First-principles data

* zinc blende ZnO co-doped with 8.33% Li and 8.33% Ga on the cation sites, unstressed, disorder represented by a single Zn$_{40}$Li$_{4}$Ga$_{4}$O$_{48}$ quasirandom cell: PBEsol (remark: not checked against measurements) energy difference from the wurtzite phase, E − E$_{wurtzite}$ -1.7 meV per formula unit
* F atom adsorbed on the clean Pd(111) surface, surface concentration 0.95E14 cm-2: RPBE min. d(F–Pd), adsorbate F to surface Pd 2.29 Å
* zinc-blende GeSi [F-43m], Fe on Ge's site, ordered model, neutral: HSE06 (partly with r2SCAN force constants) + T-matrix and Boltzmann transport (remark: the same calculation in r2SCAN missed its lab check; from a small supercell, whose images affect the defect strongly; the real, disordered material conducts heat much less well) lattice thermal conductivity κ$_{L}$ (300 K, 1e17 defects/cm³) 133 W/mK, lattice thermal conductivity at room temperature for a defect concentration of 1 × 10¹⁸ cm⁻³ 132 W/mK, lattice thermal conductivity κ$_{l}$ (300 K, 1e19 defects/cm³) 123 W/mK, phonon thermal conductivity at room temperature and a defect density of 1 × 10²⁰ cm⁻³ 82.3 W/mK, lattice part of the thermal conductivity at room temperature with 1 × 10²¹ defects per cm³ 32.1 W/mK
* thermal ALD of Rh on Rh(111) from Rh(CH2CHCH2)(CO)2, then chd, doses: 10 Pa for 2 s then 100 Pa for 10 s, with 5 s purges, chd: 1,3-cyclohexadiene: a mean-field microkinetic model on r2SCAN+rVV10//rev-vdW-DF2 (worse than guessing on published processes) (remark: this model missed its lab check; the model has no sink for the precursor's carbon, so any that stays limits growth; the slab's lower magnetic state isn't used; no growth of Rh, with solid C favoured; that may be false, as this functional puts deposition too far uphill; a gap in growth may be false, as a full layer can jam in the model) net Rh loading per cycle at T = 200 °C 0.00 atoms/nm², net Rh loading per cycle at T = 300 °C 0.00 atoms/nm², net Rh loading per cycle at T = 400 °C 0.00 atoms/nm²